Calculated properties

1. SrAgIn2Sn (space group #107), neutral native Ag interstitial (Ag(i)), cell size N_atoms = 25: hybrid DFT (HSE06) D(E) averaged from about 0.4 eV below to about 0.4 eV above EF 0.219 states/eV per atom
2. TiMnRuSi (space group #216), substitutional Zn on the Si site (ZnSi), 1 of 8 replaced: DFT (PBEsol) lattice constant a 5.855 Å, average distance from the dopant site to its 8 nearest neighbors 2.566 Å, change in average atomic volume 0.924 %
3. MgHfBi(100) (space group #129), 6.5 Å thick layer: hybrid DFT (HSE06) (remark: doubtful: it includes the strain energy of another functional's geometry) γ_surf 1.13 J m⁻²
4. ordered W0.5Mo0.5(100) (space group #129), 11.1 Å thick layer: DFT (PBEsol) (remark: doubtful) D(E) averaged from about 0.2 eV below to about 0.2 eV above EF 0.750 states/eV per atom